With transition-state theory on optB88-vdW//r²SCAN+rVV10 (no better than guessing on published processes), we obtain for the initial uptake of trimethylaluminium after the inhibitor aniline (100 Pa; a full layer wherever it stays) on pristine Ru(0001) compared to a-Al₂O₃ with a surface OH density of 7.2 per nm² (partial pressure of the precursor: 10 Pa) (remark: r2SCAN+rVV10 missed its lab check on sticking probabilities; first steps on ideal surfaces, not a film's selectivity; one patch of a glass that a learned potential made; the slab has a lower form; this approach missed its lab check on selectivity; uptake on Ru(0001) may be too high) a log10 of the relative uptake rate on Ru(0001) versus Al₂O₃ at 150 °C of 0.0.